Computed values

crystal & symmetry & theory & result \\
\hline
Ca4Ta6O19 & I23, #197 & DFT-HSE06 & calculated band gap 4.32 eV \\
Na2ThBr4Cl2 & P4_2/mnm, #136 & DFT-r2SCAN & volume 32.8 Å³ per atom \\